BaSr2O3 (C2/c); rigid-ion Morse (force field); K_0 68 GPa
CoAu2Ni2 (I4mm), on the lattice of CoPd2Ni2; HSE12; average DOS within approximately ±0.2 eV of the Fermi level 0.236 states/eV per atom; spin polarization ratio near the Fermi energy -32.32 %; largest on-site spin moment 2.236 Bohr magnetons
C20H13Br2Sb (P-1); PET-OMat-S+D3(BJ) (machine-learned potential) (remark: doubtful: it relaxed to a cell whose proportions differ from the given one's by over 8%); K_0 11 GPa
V3Co4Ge2Si2 (Immm); r2SCAN+rVV10; average DOS within approximately ±0.4 eV of the Fermi level 0.833 states/eV per atom
Mg2SnO4 (C2/m), +0.75% uniaxial strain along [100]; DFT (PBEsol); volume 11.5 Å3/atom
MnGe2O5 (P-1), lattice parameters set to HgGe2O5 values; vdW-DF2; largest on-site spin moment 4.611 Bohr magnetons
NiPd2Sn4 (Cm); MACE-MPA-0 (machine-learned potential); K_0 89 GPa
carbon disulfide (P42/mnm), at p = 2 GPa; r2SCAN+rVV10; volume 22.0 Å3/atom
Cd2Zn3Te5 (I-4m2); DFT (PBEsol); c13 38.54 GPa; c33 64.06 GPa; c44 25.43 GPa; ν_VRH 0.320; polycrystalline longitudinal sound velocity 3.523 km/s; polycrystalline transverse sound velocity 1.813 km/s
Ba2MgMoO6 (Fm-3m); EV93 (remark: doubtful); hole effective mass m_h* harmonically averaged over directions 1.896 mₑ
Sr2MgIn3 (Cm); MACE-MPA-0 (machine-learned potential); E_form -0.41 eV atom⁻¹
Al7InN8 (P-3m1); HSE03; absorption edge at α = 10 μm⁻¹ 6.153 eV; R(589 nm) 14.98 %; n at 589 nm 2.263; Im(ñ) at 589 nm 0.000; n at 193 nm 2.963; Im(ñ) at 193 nm 0.234